DFT results

## Mg in the Cu (fcc) Σ7 (111) twist grain boundary, 0.86 solute atoms per nm²
RPBE results
remark: the same calculation in r2SCAN missed its lab check
segregation energy from its most stable site in bulk Cu (negative if bound) (most stable site): -0.17 eV

## O diffusion along the coincidence interface of Cu(111) with N-terminated WC-type TaN(0001), matched at 4:3 surface cells, rotated by 30°, TaN strained by -0.6% and -0.6%
r²SCAN results
remark: this method missed its lab check; an idealized interface
segregation energy from its most stable site in bulk Cu (negative if bound): -0.20 eV